Task: estimate the LAK on r2SCAN geometries result for an In atom (bonded to 5 O; 3.20 Å from the defect) at an O vacancy holding two H (charge 0; as two H on metals; the missing O was bonded to 3 Ga; nearest metals Ga at 1.6 Å, Ga at 2.1 Å, Ga at 2.4 Å, In at 3.3 Å and Ga at 3.4 Å) in amorphous indium-gallium oxide (1:1 In:Ga) (remark: such values missed their lab check, which had only other elements; a learned potential made the glass; includes a lasting rearrangement of the glass).
Answer: C_Q(¹¹⁵In) -275 MHz

Q: What does DFT-r2SCAN give for an In atom (bonded to 6 O; 3.25 Å from the defect) at an O vacancy holding two H (charge 0; as two H on metals; the missing O was bonded to 3 In; nearest metals In at 2.0 Å, In at 2.1 Å, In at 2.2 Å, In at 3.3 Å and Zn at 3.3 Å) in amorphous indium-zinc oxide (5:1 In:Zn) (remark: such values missed their lab check, which had only other elements; a learned potential made the glass)?
A: The C_Q(¹¹⁵In) is -281 MHz and the η<sub>Q</sub> is 0.48.